When the Sc_Hf–Mg_Hf pair in HfO2 [Pca21] is calculated with HSE06 (remark: the host may rearrange around Mg_Hf(+1)), the Eb (positive = bound) for Mg_Hf⁺ + Sc_Hf⁻ ⇌ (Mg_Hf-Sc_Hf)⁰ is 0.93 eV.